[DD-RSH-CAM] LiCd2GaTe4 (I-42m, tetragonal), pressure: 3 GPa: calculated minimum direct band gap = 2.605 eV
[HISS] Ca3Cd2Cu2As4 (P-3m1, trigonal), -2.25% isotropic strain within the (11-20) plane: calculated minimum direct band gap = 1.382 eV, E_strained − E_unstrained = 9.099 meV atom⁻¹, ⟨σ∥⟩ (tension positive) = -3.086 GPa